Relaxed structures from a DFT study of interstitial H near the interface of pseudomorphic In0.5Ga0.5As on InP(001)

They can include metastable forms and reference structures, such as a clean host or a free molecule. Learned potentials proposed many of the starting structures, and made any amorphous part.

A periodic cell (As56Ga24HIn72P40, net moment 1 μB), relaxed in r2SCAN:
193
Lattice="11.8138 0 0 0 11.8138 0 0 0 35.5036" pbc="T T T"
As 4.364 1.579 0.768
As 10.271 1.579 0.765
As 1.524 4.344 0.768
As 7.428 4.345 0.769
As 4.363 7.486 0.765
As 10.274 7.484 0.765
As 1.522 10.255 0.77
As 7.431 10.252 0.767
In 5.899 0.009 2.205
In 11.805 0.015 2.208
Ga 2.945 2.963 2.243
Ga 8.851 2.961 2.239
In 5.89 5.914 2.205
In 11.806 5.916 2.206
Ga 2.945 8.87 2.24
Ga 8.855 8.868 2.236
As 1.591 1.476 3.693
As 7.5 1.468 3.687
As 4.291 4.456 3.694
As 10.205 4.453 3.683
As 1.599 7.373 3.686
As 7.5 7.374 3.677
As 4.295 10.365 3.686
As 10.203 10.365 3.684
In 5.899 2.963 5.139
In 5.907 8.874 5.128
In 11.811 8.871 5.128
Ga 2.946 0.014 5.163
Ga 8.851 0.008 5.163
In 11.811 2.978 5.152
Ga 2.937 5.912 5.177
Ga 8.848 5.91 5.151
As 4.304 1.494 6.619
As 10.22 1.484 6.612
As 7.491 4.436 6.617
As 1.557 4.467 6.65
As 4.329 7.389 6.608
As 10.205 7.4 6.588
As 1.582 10.348 6.614
As 7.484 10.349 6.616
Ga 2.991 8.896 8.046
In 5.9 0.018 8.089
In 11.811 0.016 8.094
Ga 2.938 2.972 8.077
Ga 8.852 2.951 8.072
In 5.913 5.918 8.1
In 11.765 5.969 8.148
Ga 8.861 8.873 8.071
H 10.992 7.416 9.53
As 10.201 10.36 9.544
As 1.598 1.488 9.553
As 7.497 1.489 9.553
As 4.324 4.417 9.55
As 10.203 4.4 9.559
As 1.706 7.391 9.551
As 7.516 7.396 9.552
As 4.32 10.342 9.556
Ga 8.853 0.013 11.013
In 5.902 2.944 11.036
In 11.812 2.946 11.031
Ga 2.998 5.879 11.04
Ga 8.862 5.902 11.017
In 11.764 8.802 10.971
In 5.914 8.858 11.025
Ga 2.937 11.803 11.014
As 4.304 1.453 12.485
As 10.219 1.463 12.492
As 1.584 4.445 12.488
As 7.485 4.443 12.489
As 4.331 7.373 12.498
As 10.207 7.359 12.515
As 1.553 10.32 12.451
As 7.493 10.357 12.486
Ga 2.945 2.947 13.923
Ga 8.851 2.954 13.924
Ga 2.935 8.863 13.909
Ga 8.848 8.864 13.934
In 5.908 5.902 13.997
In 11.811 5.904 13.996
In 5.898 11.811 13.984
In 11.809 11.796 13.97
As 1.59 1.499 15.409
As 7.5 1.508 15.417
As 4.295 4.393 15.418
As 10.204 4.393 15.421
As 1.599 7.418 15.418
As 7.501 7.418 15.427
As 4.29 10.302 15.409
As 10.205 10.306 15.421
Ga 8.851 0.001 16.846
Ga 2.945 5.905 16.846
Ga 8.855 5.907 16.849
Ga 2.944 11.812 16.841
In 11.805 2.944 16.918
In 5.898 2.951 16.921
In 5.889 8.861 16.92
In 11.807 8.859 16.921
As 4.354 1.373 18.335
As 10.261 1.374 18.339
As 1.532 4.528 18.333
As 7.441 4.531 18.337
As 4.353 7.28 18.339
As 10.265 7.282 18.339
As 1.535 10.439 18.336
As 7.437 10.438 18.334
In 5.897 0 19.944
In 11.805 -0.001 19.945
In 2.944 2.953 19.893
In 8.851 2.954 19.895
In 5.899 5.907 19.945
In 11.807 5.904 19.945
In 2.943 8.861 19.896
In 8.85 8.861 19.893
P 1.461 1.501 21.396
P 7.367 1.501 21.396
P 4.427 4.407 21.395
P 10.334 4.407 21.397
P 1.46 7.407 21.397
P 7.368 7.409 21.396
P 4.427 10.314 21.396
P 10.333 10.314 21.396
In 2.944 0.002 22.855
In 8.851 0.002 22.855
In 5.897 2.955 22.897
In 11.805 2.955 22.897
In 2.945 5.908 22.855
In 8.851 5.909 22.855
In 5.898 8.862 22.897
In 11.804 8.861 22.897
P 7.38 4.44 24.35
P 1.473 10.347 24.35
P 4.414 1.471 24.351
P 10.321 1.471 24.35
P 1.473 4.44 24.351
P 4.415 7.377 24.35
P 10.321 7.377 24.351
P 7.38 10.348 24.35
In 5.898 0.003 25.829
In 11.804 0.003 25.829
In 2.944 2.956 25.828
In 8.851 2.956 25.828
In 5.898 5.91 25.829
In 11.805 5.91 25.829
In 2.944 8.863 25.828
In 8.851 8.863 25.828
P 1.465 1.48 27.303
P 7.372 1.48 27.303
P 4.422 4.434 27.303
P 10.329 4.434 27.303
P 1.466 7.387 27.303
P 7.372 7.387 27.303
P 4.422 10.341 27.302
P 10.329 10.341 27.303
In 2.944 0.004 28.781
In 8.851 0.004 28.781
In 5.898 2.958 28.78
In 11.805 2.958 28.78
In 2.944 5.911 28.782
In 8.851 5.911 28.781
In 5.898 8.865 28.78
In 11.805 8.865 28.78
P 4.415 1.49 30.255
P 10.322 1.49 30.255
P 1.472 4.428 30.256
P 7.38 4.427 30.255
P 4.415 7.397 30.255
P 10.322 7.397 30.255
P 1.473 10.334 30.255
P 7.38 10.334 30.255
In 5.897 0.006 31.713
In 11.805 0.006 31.712
In 5.898 5.912 31.713
In 11.804 5.913 31.713
In 2.944 2.959 31.754
In 8.851 2.959 31.754
In 2.945 8.866 31.754
In 8.851 8.866 31.753
P 1.461 1.46 33.21
P 7.368 1.46 33.21
P 4.427 4.46 33.21
P 10.333 4.46 33.211
P 1.461 7.367 33.209
P 7.369 7.366 33.21
P 4.427 10.367 33.21
P 10.334 10.367 33.209
In 2.945 0.008 34.718
In 8.852 0.007 34.715
In 5.898 2.961 34.664
In 11.805 2.961 34.663
In 2.943 5.914 34.715
In 8.85 5.913 34.718
In 5.899 8.867 34.663
In 11.807 8.87 34.664

A periodic cell (As56Ga24HIn72P40, charge +1), relaxed in r2SCAN:
193
Lattice="11.8138 0 0 0 11.8138 0 0 0 35.5036" pbc="T T T"
As 1.52 10.243 0.749
As 4.367 1.572 0.758
As 10.273 1.571 0.754
As 1.528 4.335 0.756
As 7.432 4.335 0.755
As 4.365 7.478 0.755
As 10.275 7.475 0.757
As 7.434 10.242 0.755
In 5.903 0.001 2.184
In 11.807 0.001 2.181
Ga 2.946 2.954 2.225
Ga 8.852 2.952 2.22
In 5.896 5.904 2.181
In 11.807 5.902 2.186
Ga 2.937 8.86 2.213
Ga 8.853 8.857 2.22
As 1.59 1.459 3.673
As 7.503 1.46 3.674
As 4.296 4.45 3.675
As 10.205 4.442 3.673
As 1.594 7.363 3.673
As 7.501 7.361 3.667
As 4.284 10.359 3.657
As 10.205 10.355 3.668
Ga 2.948 0.006 5.138
In 11.802 2.949 5.121
In 5.899 2.954 5.115
Ga 2.942 5.905 5.147
Ga 8.848 5.898 5.136
In 5.873 8.851 5.083
In 11.803 8.859 5.107
Ga 8.857 11.812 5.137
As 4.304 1.484 6.599
As 10.223 1.461 6.617
As 1.574 4.432 6.606
As 7.493 4.424 6.601
As 4.318 7.377 6.602
As 10.211 7.384 6.591
As 1.597 10.318 6.593
As 7.443 10.345 6.561
Ga 8.756 8.82 7.975
In 0.07 0.024 8.059
In 5.89 0.012 8.069
Ga 2.946 2.96 8.056
Ga 8.856 2.953 8.056
In 5.907 5.899 8.073
In 11.779 5.894 8.069
Ga 2.986 8.879 8.051
As 9.998 10.491 9.372
As 7.462 1.521 9.532
As 4.318 4.412 9.534
As 10.217 4.406 9.543
As 1.652 7.335 9.492
As 7.492 7.386 9.545
As 4.325 10.33 9.545
As 1.61 1.497 9.562
H 10.633 9.51 10.355
Ga 2.995 0.019 10.989
Ga 8.768 0.082 11.039
In 0.003 2.959 11.034
In 5.899 2.977 11.039
Ga 2.989 5.873 11.007
Ga 8.863 5.891 10.979
In 5.907 8.857 11.031
In 0.365 8.558 11.348
As 4.33 1.467 12.494
As 10.221 1.47 12.483
As 1.594 4.447 12.487
As 7.503 4.462 12.486
As 10.209 7.339 12.512
As 4.321 7.366 12.487
As 1.658 10.421 12.55
As 7.49 10.353 12.488
Ga 2.957 2.955 13.931
Ga 8.859 2.962 13.929
Ga 8.868 8.887 13.945
In 5.913 0.006 14.003
In 11.787 0.019 14.017
In 0.009 5.874 14.031
In 5.911 5.911 13.997
Ga 3.002 8.864 13.972
As 1.605 1.515 15.421
As 7.514 1.518 15.422
As 4.31 4.397 15.419
As 10.207 4.383 15.439
As 1.61 7.421 15.424
As 7.518 7.423 15.416
As 4.333 10.312 15.449
As 10.217 10.305 15.44
Ga 2.954 0.005 16.861
Ga 8.86 0.011 16.862
In 0.01 2.95 16.946
In 5.91 2.958 16.934
Ga 2.963 5.906 16.856
Ga 8.863 5.913 16.858
In 0.011 8.857 16.944
In 5.929 8.858 16.95
As 4.367 1.379 18.341
As 10.274 1.376 18.348
As 1.55 4.538 18.343
As 7.452 4.537 18.34
As 4.37 7.282 18.342
As 10.274 7.283 18.344
As 1.548 10.443 18.345
As 7.461 10.447 18.35
In 2.957 2.956 19.907
In 8.862 2.958 19.905
In 2.959 8.861 19.905
In 8.868 8.863 19.91
In 0.003 0 19.96
In 5.907 0.004 19.957
In 0.004 5.908 19.957
In 5.91 5.907 19.958
P 1.472 1.503 21.399
P 7.378 1.504 21.399
P 4.439 4.408 21.401
P 10.346 4.409 21.399
P 1.473 7.41 21.398
P 7.379 7.41 21.399
P 4.439 10.315 21.399
P 10.348 10.315 21.404
In 2.955 0.002 22.862
In 8.861 0.003 22.862
In 0.001 2.955 22.904
In 5.908 2.955 22.905
In 2.954 5.909 22.862
In 8.862 5.909 22.862
In 0.004 8.861 22.906
In 5.909 8.862 22.904
P 4.424 1.47 24.351
P 10.331 1.471 24.351
P 1.483 4.44 24.351
P 7.39 4.441 24.351
P 4.425 7.377 24.351
P 10.332 7.377 24.351
P 1.484 10.347 24.352
P 7.39 10.347 24.351
In -0.001 0.001 25.83
In 5.906 0.001 25.83
In 2.953 2.954 25.829
In 8.86 2.955 25.83
In -0.001 5.907 25.831
In 5.906 5.908 25.83
In 2.953 8.861 25.83
In 8.86 8.862 25.829
P 1.473 1.478 27.3
P 7.381 1.478 27.3
P 4.43 4.432 27.3
P 10.337 4.431 27.301
P 1.474 7.385 27.3
P 7.38 7.385 27.3
P 4.43 10.338 27.301
P 10.337 10.339 27.3
In 2.95 0.001 28.777
In 8.858 0.001 28.777
In 5.904 2.954 28.776
In 11.811 2.954 28.776
In 2.951 5.907 28.777
In 8.857 5.907 28.777
In 5.904 8.861 28.776
In 11.811 8.861 28.776
P 4.421 1.486 30.25
P 1.479 4.423 30.25
P 7.386 4.423 30.25
P 10.327 7.392 30.25
P 1.479 10.33 30.25
P 7.385 10.33 30.249
P 10.328 1.486 30.25
P 4.421 7.393 30.25
In 5.902 0 31.702
In 11.809 0 31.703
In 2.949 2.953 31.744
In 8.856 2.953 31.744
In 5.902 5.907 31.703
In 11.809 5.907 31.702
In 2.949 8.861 31.744
In 8.854 8.86 31.743
P 1.466 1.453 33.202
P 7.371 1.453 33.201
P 4.431 4.454 33.201
P 10.338 4.454 33.202
P 1.465 7.359 33.201
P 7.372 7.36 33.202
P 4.431 10.362 33.202
P 10.336 10.361 33.2
In 5.899 2.952 34.647
In 11.808 2.953 34.648
In 5.9 8.86 34.648
In 11.804 8.858 34.644
In 2.948 0.001 34.702
In 8.854 -0.001 34.7
In 2.946 5.906 34.7
In 8.854 5.906 34.702

A periodic cell (As56Ga24HIn72P40, charge +1), relaxed in r2SCAN:
193
Lattice="11.8138 0 0 0 11.8138 0 0 0 35.5036" pbc="T T T"
As 10.278 1.554 0.745
As 1.528 10.233 0.75
As 4.369 1.564 0.756
As 1.531 4.326 0.756
As 7.434 4.322 0.753
As 4.366 7.467 0.753
As 10.275 7.467 0.75
As 7.433 10.232 0.751
Ga 2.949 2.945 2.226
Ga 8.852 2.925 2.207
In 5.893 5.888 2.177
In 11.81 5.899 2.177
Ga 2.941 8.847 2.215
Ga 8.848 8.842 2.212
In 0.005 11.812 2.178
In 5.903 11.804 2.178
As 10.213 4.413 3.645
As 1.6 1.449 3.68
As 7.501 1.443 3.675
As 4.298 4.438 3.679
As 7.497 7.346 3.664
As 1.595 7.353 3.675
As 10.207 10.344 3.651
As 4.286 10.354 3.659
In 5.897 2.936 5.12
In 11.812 2.947 5.119
Ga 8.838 5.84 5.095
In 5.864 8.835 5.081
In -0.001 8.873 5.095
Ga 8.877 11.799 5.122
Ga 2.943 5.895 5.151
Ga 2.954 11.81 5.153
As 10.253 7.3 6.532
As 4.322 1.466 6.62
As 10.208 1.473 6.599
As 1.586 4.418 6.612
As 7.486 4.41 6.605
As 4.304 7.377 6.609
As 1.587 10.322 6.604
As 7.454 10.339 6.572
Ga 8.574 8.533 7.756
In 0.077 0.086 8.031
Ga 8.851 2.945 8.071
Ga 2.969 2.962 8.074
In 0.003 5.876 8.108
In 5.875 5.872 8.071
Ga 2.949 8.855 8.072
In 5.894 11.806 8.118
H 9.505 9.756 8.958
As 10.214 4.403 9.549
As 1.594 7.386 9.543
As 1.624 1.517 9.568
As 7.499 1.488 9.558
As 4.306 4.423 9.565
As 7.465 7.355 9.569
As 4.29 10.328 9.553
As 10.462 10.607 9.824
Ga 2.962 0.013 11.027
In 0.015 2.974 11.047
In 5.907 2.962 11.043
Ga 2.96 5.92 11.021
Ga 8.879 5.881 11.016
In 5.897 8.896 11.037
Ga 8.834 0.127 11.138
In 0.08 8.811 11.129
As 4.323 1.47 12.498
As 1.598 4.468 12.498
As 7.494 4.46 12.496
As 4.328 7.383 12.49
As 10.211 7.364 12.495
As 1.622 10.378 12.53
As 7.498 10.369 12.499
As 10.25 1.533 12.562
Ga 2.96 2.967 13.937
Ga 8.862 8.874 13.944
In 0.01 0.013 14.028
In 5.907 0.015 14.011
Ga 8.863 3.005 13.975
In 0.005 5.918 14.008
In 5.909 5.923 14.002
Ga 2.982 8.876 13.956
As 1.614 1.53 15.435
As 7.512 1.528 15.429
As 4.311 4.409 15.425
As 1.61 7.434 15.424
As 7.511 7.432 15.428
As 4.321 10.318 15.445
As 10.215 10.311 15.43
As 10.22 4.429 15.454
Ga 2.961 0.015 16.866
Ga 8.863 0.015 16.86
In 0.008 2.967 16.947
In 5.91 2.967 16.94
Ga 2.958 5.918 16.856
Ga 8.864 5.934 16.873
In 0.009 8.872 16.94
In 5.919 8.872 16.95
As 10.275 1.385 18.345
As 1.551 4.548 18.348
As 7.454 4.547 18.346
As 4.368 7.291 18.344
As 1.548 10.453 18.346
As 4.37 1.389 18.35
As 10.277 7.301 18.354
As 7.459 10.454 18.35
In 2.957 2.965 19.909
In 8.863 2.965 19.905
In 2.957 8.87 19.905
In 8.866 8.876 19.914
In 0.003 0.01 19.958
In 5.911 0.011 19.96
In 0.004 5.917 19.959
In 5.908 5.916 19.959
P 1.473 1.51 21.402
P 7.381 1.511 21.402
P 4.44 4.416 21.404
P 10.347 4.415 21.401
P 1.474 7.417 21.402
P 7.38 7.417 21.401
P 4.44 10.322 21.401
P 10.35 10.325 21.407
In 2.955 0.007 22.861
In 8.862 0.009 22.864
In 0.002 2.961 22.904
In 5.909 2.961 22.905
In 2.955 5.915 22.863
In 8.862 5.914 22.861
In 0.004 8.867 22.906
In 5.908 8.867 22.904
P 4.426 1.474 24.352
P 10.334 1.476 24.354
P 1.485 4.444 24.352
P 7.392 4.445 24.352
P 4.427 7.382 24.353
P 10.333 7.381 24.352
P 1.486 10.352 24.353
P 7.392 10.351 24.352
In 0.001 0.004 25.829
In 5.907 0.004 25.829
In 2.954 2.957 25.828
In 8.861 2.958 25.829
In 0 5.91 25.829
In 5.907 5.91 25.829
In 2.954 8.864 25.829
In 8.861 8.864 25.828
P 1.476 1.479 27.301
P 7.383 1.479 27.301
P 4.433 4.433 27.301
P 10.339 4.433 27.301
P 1.476 7.386 27.301
P 7.383 7.386 27.3
P 4.433 10.339 27.301
P 10.339 10.339 27.3
In 2.952 0 28.775
In 8.859 0 28.775
In 5.906 2.953 28.774
In 11.812 2.953 28.774
In 2.952 5.907 28.775
In 8.859 5.906 28.774
In 5.905 8.86 28.774
In 11.812 8.86 28.774
P 4.424 1.483 30.249
P 10.33 1.483 30.249
P 1.481 4.421 30.249
P 7.388 4.42 30.25
P 4.423 7.39 30.25
P 10.33 7.389 30.248
P 1.482 10.328 30.249
P 7.388 10.327 30.249
In 2.95 2.949 31.741
In 8.857 2.949 31.741
In 5.903 5.902 31.699
In 11.81 5.903 31.699
In 2.95 8.857 31.741
In 8.856 8.854 31.739
In 5.904 11.809 31.699
In 11.812 11.811 31.699
P 1.469 1.448 33.201
P 7.374 1.446 33.2
P 4.433 4.449 33.2
P 10.341 4.448 33.2
P 1.467 7.354 33.2
P 7.374 7.353 33.201
P 4.434 10.356 33.2
P 10.34 10.353 33.196
In 5.9 2.944 34.643
In 11.811 2.948 34.644
In 5.899 8.85 34.644
In 11.807 8.853 34.642
In 2.947 5.898 34.697
In 8.854 5.895 34.698
In 2.951 11.807 34.698
In 8.855 11.8 34.693

A periodic cell (As56Ga24HIn72P40, charge +1), relaxed in r2SCAN:
193
Lattice="11.8138 0 0 0 11.8138 0 0 0 35.5036" pbc="T T T"
As 10.286 1.551 0.745
As 4.377 7.465 0.748
As 7.447 10.231 0.749
As 4.377 1.563 0.753
As 1.539 4.324 0.751
As 7.441 4.323 0.751
As 10.284 7.468 0.753
As 1.536 10.232 0.752
Ga 2.957 2.944 2.222
Ga 8.862 2.927 2.205
In 0.005 5.896 2.176
In 5.907 5.893 2.179
Ga 2.958 8.847 2.213
Ga 8.861 8.847 2.219
In 0.006 11.804 2.182
In 5.916 11.804 2.173
As 10.218 4.416 3.644
As 1.609 1.445 3.673
As 7.511 1.446 3.671
As 4.31 4.436 3.674
As 1.611 7.35 3.665
As 7.51 7.348 3.667
As 4.316 10.342 3.654
As 10.213 10.347 3.668
In 0.005 2.945 5.109
In 5.909 2.938 5.117
Ga 2.958 5.894 5.143
Ga 8.859 5.855 5.104
In 0.007 8.849 5.095
In 5.904 8.846 5.104
Ga 2.978 11.801 5.127
Ga 8.861 11.8 5.138
As 10.244 7.312 6.536
As 4.33 1.461 6.608
As 10.211 1.483 6.601
As 1.597 4.41 6.6
As 7.494 4.417 6.603
As 4.321 7.376 6.599
As 1.614 10.318 6.573
As 7.494 10.32 6.597
Ga 8.825 8.732 7.941
In 0.074 0.057 7.998
Ga 2.962 2.942 8.057
Ga 8.882 2.981 8.066
In 0.015 5.89 8.068
In 5.905 5.9 8.072
Ga 2.959 8.849 8.053
In 5.899 11.778 8.085
As 10.45 10.057 9.265
As 7.47 1.517 9.532
As 4.308 4.422 9.533
As 10.216 4.445 9.548
As 1.626 7.359 9.532
As 7.498 7.386 9.539
As 4.288 10.33 9.545
As 1.6 1.493 9.555
H 9.479 10.879 10.125
Ga 2.949 0.007 11.012
In 0.008 2.991 11.007
In 5.876 2.987 11.043
Ga 2.971 5.899 11.007
Ga 8.851 5.916 11.011
In 5.891 8.866 10.997
In 0.072 8.778 11.073
Ga 8.571 0.338 11.347
As 4.305 1.47 12.49
As 1.587 4.463 12.489
As 7.486 4.465 12.492
As 4.32 7.38 12.481
As 10.205 7.377 12.495
As 7.449 10.347 12.526
As 1.582 10.369 12.489
As 10.264 1.55 12.566
Ga 2.943 2.968 13.931
Ga 2.95 8.87 13.927
In 5.862 0.027 14.038
Ga 8.843 3.023 13.986
In 5.897 5.925 13.997
In 11.809 5.921 13.998
Ga 8.874 8.875 13.962
In 0.003 11.802 14.028
As 1.597 1.526 15.426
As 7.499 1.531 15.431
As 4.298 4.408 15.419
As 1.599 7.431 15.419
As 7.5 7.433 15.425
As 4.284 10.304 15.44
As 10.205 10.317 15.447
As 10.216 4.435 15.454
Ga 2.942 0.015 16.866
Ga 8.847 0.021 16.87
In 5.894 2.973 16.942
In 11.811 2.963 16.945
Ga 2.949 5.917 16.854
Ga 8.852 5.936 16.874
In 0.004 8.865 16.943
In 5.901 8.871 16.943
As 4.357 1.387 18.346
As 10.265 1.387 18.348
As 1.541 4.546 18.344
As 7.443 4.548 18.345
As 4.357 7.289 18.343
As 1.537 10.451 18.349
As 7.442 10.452 18.347
As 10.268 7.3 18.354
In 2.947 2.965 19.909
In 8.853 2.967 19.908
In 2.95 8.869 19.908
In 8.854 8.876 19.913
In 5.899 0.011 19.96
In 11.806 0.01 19.961
In 5.899 5.917 19.96
In 11.81 5.915 19.959
P 1.466 1.509 21.401
P 7.372 1.51 21.4
P 4.433 4.414 21.402
P 10.34 4.415 21.401
P 1.467 7.415 21.401
P 7.372 7.416 21.4
P 4.433 10.321 21.401
P 10.339 10.323 21.405
In 2.949 0.007 22.863
In 8.855 0.009 22.865
In 5.902 2.96 22.905
In 11.809 2.96 22.905
In 2.949 5.913 22.863
In 8.856 5.914 22.863
In 5.903 8.867 22.905
In 11.81 8.866 22.906
P 4.421 1.473 24.351
P 10.329 1.474 24.352
P 1.48 4.443 24.351
P 7.387 4.443 24.351
P 4.422 7.38 24.351
P 10.328 7.38 24.351
P 1.48 10.35 24.351
P 7.387 10.35 24.352
In 5.904 0.003 25.83
In 11.811 0.003 25.83
In 2.95 2.956 25.829
In 8.857 2.957 25.829
In 5.904 5.91 25.83
In 11.811 5.91 25.83
In 2.95 8.863 25.829
In 8.857 8.864 25.829
P 1.474 1.477 27.299
P 7.381 1.477 27.3
P 4.431 4.431 27.3
P 10.338 4.431 27.299
P 1.474 7.384 27.299
P 7.381 7.384 27.299
P 4.431 10.337 27.299
P 10.338 10.338 27.3
In 8.859 -0.001 28.776
In 5.905 2.953 28.775
In 11.812 2.953 28.775
In 2.952 5.906 28.776
In 8.859 5.905 28.775
In 5.905 8.859 28.774
In 11.813 8.859 28.775
In 2.952 11.813 28.775
P 4.425 1.481 30.247
P 10.332 1.482 30.248
P 1.482 4.419 30.248
P 7.39 4.418 30.248
P 4.425 7.389 30.248
P 10.332 7.387 30.247
P 1.484 10.325 30.247
P 7.389 10.325 30.248
In 2.953 2.948 31.74
In 8.86 2.949 31.742
In 0 5.902 31.7
In 5.907 5.902 31.7
In 2.953 8.856 31.742
In 8.86 8.853 31.739
In 0.001 11.809 31.699
In 5.906 11.809 31.7
P 1.473 1.446 33.199
P 7.379 1.445 33.199
P 4.438 4.447 33.196
P 10.345 4.447 33.2
P 1.472 7.353 33.199
P 7.38 7.352 33.199
P 4.438 10.354 33.2
P 10.347 10.351 33.194
In 0.002 2.945 34.644
In 5.907 2.945 34.643
In 0.001 8.852 34.644
In 5.909 8.851 34.644
In 2.954 5.897 34.696
In 8.861 5.898 34.7
In 2.955 11.806 34.7
In 8.863 11.8 34.691

A periodic cell (As56Ga24HIn72P40, net moment 1 μB), relaxed in r2SCAN:
193
Lattice="11.8138 0 0 0 11.8138 0 0 0 35.5036" pbc="T T T"
As 10.264 7.463 0.75
As 1.508 10.234 0.746
As 4.356 1.558 0.752
As 10.263 1.559 0.751
As 1.516 4.325 0.753
As 7.42 4.325 0.75
As 4.355 7.464 0.751
As 7.421 10.232 0.752
Ga 2.936 2.941 2.222
Ga 8.841 2.942 2.218
In 5.886 5.892 2.186
In 11.796 5.894 2.184
Ga 2.925 8.848 2.21
Ga 8.842 8.845 2.217
In 5.889 11.803 2.185
In 11.796 11.804 2.185
As 1.579 1.45 3.673
As 7.489 1.451 3.668
As 4.283 4.434 3.671
As 10.192 4.434 3.667
As 1.582 7.353 3.67
As 7.489 7.352 3.667
As 4.269 10.344 3.654
As 10.192 10.34 3.664
In 5.89 2.946 5.117
In 11.795 2.948 5.118
Ga 2.933 5.896 5.143
Ga 8.841 5.891 5.136
In 5.86 8.84 5.087
In 11.795 8.852 5.109
Ga 2.939 11.807 5.138
Ga 8.845 11.803 5.13
As 4.295 1.47 6.596
As 10.208 1.46 6.598
As 1.564 4.426 6.605
As 7.481 4.419 6.598
As 4.303 7.364 6.6
As 10.206 7.373 6.591
As 1.583 10.313 6.595
As 7.429 10.339 6.556
In 0.053 0.034 8.044
Ga 8.753 8.821 7.968
In 5.884 0.005 8.074
Ga 8.851 2.949 8.05
Ga 2.944 2.953 8.052
In 5.901 5.896 8.073
In 11.778 5.892 8.08
Ga 2.976 8.871 8.053
As 9.989 10.498 9.355
As 7.461 1.514 9.533
As 4.318 4.399 9.533
As 10.209 4.399 9.542
As 1.647 7.332 9.508
As 7.487 7.386 9.539
As 4.316 10.322 9.546
As 1.601 1.491 9.557
H 10.736 9.535 10.286
Ga 2.992 0.019 10.991
Ga 8.778 0.082 11.037
In 0.008 2.964 11.03
In 5.904 2.974 11.039
Ga 2.999 5.876 11.002
Ga 8.866 5.898 10.978
In 5.91 8.861 11.028
In 0.351 8.56 11.356
As 4.329 1.467 12.499
As 10.228 1.473 12.486
As 1.599 4.451 12.487
As 7.506 4.461 12.49
As 10.204 7.332 12.527
As 4.326 7.369 12.49
As 7.492 10.357 12.491
As 1.665 10.412 12.558
Ga 2.967 2.966 13.928
Ga 8.871 2.97 13.928
Ga 8.876 8.896 13.944
In 5.922 0.016 14.002
In 11.799 0.02 14.016
In 0.024 5.887 14.026
In 5.92 5.918 13.996
Ga 3.018 8.874 13.971
As 1.614 1.523 15.424
As 7.524 1.527 15.425
As 4.316 4.407 15.425
As 10.22 4.393 15.441
As 1.622 7.43 15.427
As 7.525 7.431 15.42
As 10.222 10.315 15.446
As 4.344 10.322 15.459
Ga 2.967 0.019 16.862
Ga 8.873 0.026 16.865
In 0.021 2.961 16.943
In 5.921 2.97 16.93
Ga 2.975 5.922 16.859
Ga 8.876 5.924 16.856
In 0.024 8.87 16.939
In 5.943 8.87 16.951
As 4.378 1.393 18.348
As 1.56 4.547 18.348
As 7.462 4.548 18.345
As 10.285 7.295 18.347
As 10.287 1.389 18.357
As 4.382 7.295 18.352
As 1.557 10.455 18.351
As 7.473 10.458 18.358
In 2.967 2.968 19.908
In 8.872 2.971 19.906
In 2.969 8.874 19.906
In 8.879 8.873 19.911
In 0.013 0.011 19.962
In 5.916 0.013 19.957
In 0.012 5.917 19.955
In 5.921 5.918 19.959
P 1.482 1.513 21.406
P 7.387 1.514 21.403
P 4.449 4.419 21.407
P 10.354 4.42 21.406
P 1.482 7.419 21.402
P 7.39 7.419 21.405
P 4.447 10.326 21.406
P 10.357 10.325 21.411
In 2.962 0.01 22.864
In 8.867 0.01 22.862
In 0.007 2.962 22.904
In 5.915 2.962 22.906
In 2.961 5.917 22.862
In 8.869 5.917 22.864
In 0.011 8.867 22.907
In 5.915 8.869 22.904
P 4.431 1.477 24.356
P 10.337 1.477 24.354
P 1.489 4.447 24.354
P 7.396 4.447 24.354
P 4.43 7.384 24.354
P 10.338 7.384 24.356
P 1.49 10.354 24.355
P 7.396 10.354 24.354
In 0.001 0.003 25.83
In 5.908 0.003 25.832
In 2.955 2.958 25.83
In 8.862 2.957 25.83
In 0.002 5.91 25.832
In 5.908 5.91 25.83
In 2.955 8.864 25.831
In 8.862 8.864 25.83
P 1.475 1.479 27.301
P 7.382 1.48 27.302
P 4.431 4.433 27.302
P 10.338 4.433 27.302
P 1.475 7.386 27.302
P 7.382 7.386 27.301
P 4.431 10.34 27.302
P 10.338 10.34 27.302
In 5.902 2.952 28.777
In 11.809 2.951 28.776
In 2.949 5.905 28.777
In 8.855 5.905 28.777
In 5.902 8.858 28.776
In 11.809 8.858 28.777
In 2.948 11.812 28.777
In 8.855 11.812 28.777
P 4.418 1.482 30.249
P 10.325 1.482 30.249
P 1.476 4.42 30.248
P 7.383 4.42 30.249
P 4.418 7.389 30.249
P 10.325 7.389 30.249
P 1.476 10.327 30.249
P 7.382 10.327 30.248
In 2.942 2.947 31.743
In 8.849 2.946 31.744
In 5.896 5.9 31.704
In 11.803 5.9 31.703
In 2.942 8.853 31.744
In 8.848 8.854 31.742
In 5.896 11.807 31.704
In 11.803 11.807 31.704
P 1.458 1.447 33.199
P 7.365 1.446 33.199
P 4.423 4.446 33.198
P 10.33 4.446 33.198
P 1.458 7.352 33.199
P 7.365 7.353 33.199
P 4.423 10.352 33.198
P 10.328 10.354 33.196
In 5.889 2.942 34.648
In 11.798 2.943 34.649
In 5.89 8.849 34.649
In 11.793 8.849 34.644
In 2.938 5.895 34.701
In 8.844 5.895 34.7
In 2.938 11.803 34.7
In 8.844 11.803 34.701
